Computed values

| formula | system | theory | remark | (+6/+5) charge transition level above the a-In2O3 VBM [eV] | (+5/0) charge transition level above the a-In2O3 VBM [eV] |
|---|---|---|---|---|---|
| O-vacancy defect with NH added, near the a-HfO2/a-In2O3 heterointerface | 1.0 Å from interface 1 on the amorphous HfO2 side | r²SCAN | one site in one model; the passivant doesn't stay bonded at the defect; the defect moves or rebonds away from this site; a nearby site is lower; a lower state of another sort isn't counted; includes a wider rearrangement of the stack; its depth differs with its charge; the same calculation in HSE06 missed its lab check | 0.20 | 0.89 |